Computed values

When a sheet of monoclinic Hf$_{2}$TaS$_{5}$Te (space group Cm) (layer number N = 1) is calculated with rVV10, the formation energy per atom is -1.2 eV atom⁻¹.